DFT results

RuPtNiAl3 [P4mm], (110) surface, 8.6 Å film by PET-OMat-S (machine-learned potential) => E_surf 1.56 J m-2
YMoW3Cu3O12 [R-3] by r²SCAN => mass density 8.488 g/cm^3, mean nearest-neighbour (NN) spacing 2.010 Å, unit-cell parameter a 10.62 Å, unit cell dimension c 6.720 Å, mean interatomic distance between tungsten and its 6 nearest neighbouring atoms 1.971 Å, mean interatomic distance between molybdenum and its 6 nearest neighbouring atoms 2.066 Å
LuTaO4 [P2/c] by HSE (remark: doubtful: this method may have relaxed the cell to another structure than the given one) => computed width of the largest electronic gap close to E_F 6.070 eV, computed E_gap (HOMO-LUMO) 6.070 eV
Cd6TeS4Se [Cm] by GGA-PBEsol => cell volume per atom 26.8 Å3/atom